1. Cu4Ga2NbSc (space group P4/mmm): MACE-MPA-0 (machine-learned potential) Hill shear modulus 36.75 GPa, polycrystalline Young's modulus (Hill) 98.41 GPa, elastic stiffness c11 167.2 GPa, elastic stiffness c12 43.05 GPa, elastic stiffness c13 94.61 GPa, elastic stiffness c33 118.1 GPa
2. CoSiTa (space group P-42m): PET-OMat-S (machine-learned potential) Hill shear modulus 80.44 GPa, polycrystalline Young's modulus (Hill) 210.1 GPa, ω_max(Γ) of the simulation cell 363.4 cm^-1, E − E(F-43m ordering) 304.2 meV/atom, isotropic Poisson ratio (VRH) 0.306, polycrystalline longitudinal sound velocity 5.436 km s⁻¹